Computed values

CCOH* dissociation to CCO* + H* at the (0001) surface of ruthenium | r²SCAN+rVV10//rev-vdW-DF2 (remark: not checked against measurements) | ΔE_rxn (species adsorbed separately) -0.63 eV
monoclinic gallia, N-on-O substitution (N_O), threefold-coordinated O site with two tetrahedral Ga neighbors, -1 charge state, free-carrier scattering neglected, directionally averaged | r²SCAN + T-matrix and Boltzmann transport (remark: this method missed its lab check on dopants that give free carriers; the defect's scattering is probably a little low) | defect concentration nd that lowers κL by 10% at 300 K 3.5e+20 cm⁻³
4H-carborundum, vacancy–N complex (v_Si–N_C), 4H crystal, complex on hexagonal (h) carbon and cubic (k) silicon sites, Q = -2, electron spin 1/2, roughly C1 geometry | r²SCAN on HSE06 geometries | summed spin population Σρ(C) 0.95 electrons | summed spin population Σρ(N) 0.01 electrons | summed spin population Σρ(Si) 0.04 electrons
a-Al2O3 functionalized with OH at 7.2 groups/nm², surface O atom (bonded to 2 Al; 4.9 Å below the adsorbate-free surface's top heavy atom) beside reacted Hf(NEtMe)4 (turned into C12H33HfN4 (with H from the slab, on O)), coverage 0.45 × 10¹⁴ cm⁻² | PBEsol ΔSCF on r²SCAN+rVV10 geometries (remark: its lab check passed, but had no case like this; one small patch, and a learned potential made the glass; the surface is metastable, as it has a lower form; other products may be lower) | binding energy Eb of the oxygen 1s level with respect to the vacuum level of the surface without adsorbates (calibrated to one measured line) 534.65 eV | O 1s relative binding energy (substrate line set to zero) -1.39 eV
InMe3 adsorbed on amorphous SiO2 with 4.1 F per nm², coverage 0.69 per nm², intact | r²SCAN+rVV10 (remark: one small patch, and a learned potential made the glass; the surface is metastable, as it has a lower form) | deformation energy of the surface 0.03 eV | ΔE_def of the adsorbate 0.03 eV | adsorbate-surface interaction energy E_int at the adsorbed geometry -0.66 eV | non-local van der Waals contribution to the adsorption energy -0.43 eV
gas-phase dissociative ionization e⁻ + AlCl(NEtMe) → AlCl⁺ + NEtMe + 2 e⁻ | PBE0-D3(BJ)//ωB97X-D3(BJ) (remark: not checked against measurements) | reaction threshold energy from thermochemistry at 0 K 11.03 eV
F on N's site in a stack of monoclinic HfO2(010) between TiN(001) electrodes with 3.7 more O per nm², in the electrode's outer plane at interface 1, at a site bonded to 5 Ti, 9.4×10¹³ per cm² | GGA-PBEsol (remark: one site in one model; only its sign was checked against measurements) | ΔΦB,n (> 0 when the effective work function increases) 0.00 eV
breakdown of CH3C(CH2)O already adsorbed on molybdenum (110) into CH3CO* and CH2* | harmonic transition-state theory on RPBE//rev-vdW-DF2 | log10(kf/s⁻¹) at 200 °C 7.1 | log10(kf/s⁻¹) at 300 °C 8.2 | log10(kf/s⁻¹) at 400 °C 8.9 | log10 of the site-normalized backward rate constant in s⁻¹ at unit coverages, 300 °C 4.4
amorphous InGaZnO_x (In/Ga/Zn molar ratio 3/1/2), O atom (neighbours Zn at 1.98 Å (which has 5 O), In at 2.06 Å (5 O), In at 2.18 Å (5 O); 3.78 Å from the defect) at an O vacancy holding one H (charge -1; as H on metal; the missing O was bonded to 3 In; nearest metals In at 1.5 Å, In at 2.2 Å, Ga at 2.5 Å, In at 2.7 Å and In at 3.5 Å) | r²SCAN (remark: such values missed their lab check; a learned potential made the glass; it may ionize in a larger cell; metals trap two of the electrons, and in HSE06 such forms are almost never as stable as charge +1; includes a lasting rearrangement of the glass) | ¹⁷O quadrupole coupling constant (C_Q) 5.31 MHz | electric field gradient asymmetry parameter 0.50
Si (elemental silicon) (Fd-3m, #227), interstitial oxygen atom at an extrinsic-type stacking fault lying in the (111) plane, q = 0 | r²SCAN (VASP) (remark: not checked against measurements) | minimum segregation energy over sites in or beside the fault (negative for attraction) -0.030 eV
gaseous GaMe2(NH2)⁺, doublet, cation of: amidodimethylgallium | ωB97X-D3(BJ) | Ga Hirshfeld charge 0.68 e | net charge on each methyl ligand from Hirshfeld population analysis -0.02 e | Hirshfeld partial charge on the amido ligand 0.35 e | Hirshfeld atomic spin population of gallium 0.02 | Hirshfeld spin population per CH3 ligand 0.03 | sum of Hirshfeld atomic spin populations over the amido ligand 0.93
LaRu2P2 (I4/mmm, #139), crystal structure from r2SCAN | r²SCAN with spin–orbit coupling + Boltzmann transport with a constant mean free path (remark: the same calculation in r2SCAN missed its lab check) | initial slope dρ_H/dB of the ordinary Hall resistivity for B ∥ a at 295 K (negative if electron-like) 1.24 ×10⁻¹⁰ m³/C | weak-field ordinary Hall constant at 295 K for a c-axis field (positive if hole-like) -3.48 ×10⁻¹⁰ m³/C | ordinary Hall coefficient R0 in the weak-field limit at 295 K, averaged over directions (negative for electron-like carriers) -0.332 ×10⁻¹⁰ m³/C
Al(CH3)2 on Co(0001) | rev-vdW-DF2 | nearest-neighbour Al_ads–Co_surf distance 2.47 Å | nearest-neighbour C_ads–Co_surf distance 2.35 Å | largest Al-C bond length inside the adsorbate 2.06 Å | largest C-H bond length inside the adsorbate 1.11 Å
substitutional Zn atom in the top layer of Pd(111) | r²SCAN+rVV10 on rescaled rev-vdW-DF2 geometries (remark: the same calculation in rev-vdW-DF2 missed its lab check on pure metals) | Zn-for-Pd substitution energy vs. solid zinc and palladium -1.57 eV | ΔE_seg (this site minus the equivalent site at 4.5 Å depth) 0.02 eV
CO on O-precovered Rh(111) (6.0 O/nm²), lateral cell area: 1.01 nm² | r²SCAN+rVV10//rev-vdW-DF2 (remark: the same calculation in rev-vdW-DF2 missed its lab check on clean surfaces; the slab's lower magnetic state isn't used) | Ead (negative = bound) -2.12 eV | change in E_ads with respect to the pristine surface (positive = less strongly bound) 0.18 eV
monoclinic HfO2 (P21/c), Ni on Hf's site, charge 0, spin 1, about C1 symmetry, nucleus: O with 1 Ni at 2.18 Å and 2 Hf at 2.21 to 2.25 Å, 2.18 Å from the atom with the most spin | r²SCAN on HSE06 geometries (remark: the ground state is unsure) | CQ(¹⁷O) -13.4 MHz | site spin magnetisation (Voronoi-cell integration) 0.889 electrons
underdense amorphous InGaZnO4 of density 5.24 g/cm³, Zn atom (bonded to 4 O; 3.27 Å from the defect) at interstitial H (charge -1; as H on metal; nearest metals Zn at 1.6 Å, Zn at 1.8 Å, Zn at 3.3 Å, Ga at 3.4 Å and Ga at 3.7 Å) | LAK on r²SCAN geometries (remark: such values missed their lab check; a learned potential made the glass; usually not the lowest form at this charge) | C_Q(⁶⁷Zn) 32.4 MHz
gas-phase ion-pair formation e⁻ + InMeF2 → InF2⁻ + CH3⁺ + e⁻ | r²SCAN-D4//ωB97X-D3(BJ) (remark: not checked against measurements) | reaction threshold energy from thermochemistry at 0 K 9.56 eV
aqueous [VF2(H2O)4]⁺/[VF2(H2O)4] redox couple | ωB97M-V/SMD//B3LYP-D4 with 12 explicit outer waters (remark: the method's mean absolute error on like measurements is 0.19 V) | E°_red (vs. SHE) -0.56 V
clean W(110) surface, reaction toluidine → C7H8N* + H* (by C-H scission; toluidine = p-toluidine), slab cell with a surface area of 1.13 nm² | rev-vdW-DF2//r²SCAN+rVV10 (remark: not checked against measurements) | reaction energy to the adsorbed products, relative to the separated reactants -3.90 eV
surface reaction CNH2* → CNH* + H* on the Si-terminated PtSi(011) surface (axes b < a < c) | optB88-vdW//rev-vdW-DF2 (remark: not checked against measurements; the surface itself rearranges) | ΔE_rxn (species adsorbed separately) 0.03 eV
isolated system of one neutral fluorine atom and one neutral technetium atom, lowest state found, E_int/Vnn, with Vnn the nuclear repulsion energy | scalar-relativistic r²SCAN (remark: not checked against measurements; r2SCAN's free Tc atom has a configuration that isn't the lowest in CCSD(T)) | Coulomb screening function at an internuclear distance of 0.8 Å 0.0188 | Coulomb screening function at an internuclear distance of 0.9 Å 0.0123 | Coulomb screening function at an internuclear distance of 1 Å 0.00805 | Coulomb screening function at an internuclear distance of 1.1 Å 0.00515 | Coulomb screening function at an internuclear distance of 1.2 Å 0.00313 | Coulomb screening function at an internuclear distance of 1.3 Å 0.00161
amorphous In-Ga-Zn oxide (In:Ga:Zn = 1:3:2), O atom (bonded to 2 In and 1 Ga; 3.69 Å from the defect) at interstitial H (charge +1; as a hydroxyl; nearest metals Ga at 2.5 Å, In at 2.6 Å, Zn at 2.7 Å, Ga at 2.9 Å and Ga at 3.3 Å) | HSE06 on r²SCAN geometries (remark: such values missed their lab check; a learned potential made the glass) | ¹⁷O quadrupole coupling constant (C_Q) 4.87 MHz
Pt(111), with a quarter layer of O in fcc hollows (2×2), reaction RuCp2 → C10H9Ru* + H* (dissociative adsorption), lateral cell area of 1.07 nm² | r²SCAN+rVV10 (remark: its electronic state is in doubt; the saddle covers only a later part of the step) | ZPE correction to the activation barrier, measured from the start of the path -0.05 eV | change in the transition-state energy on including ZPE, versus separated reactants -0.16 eV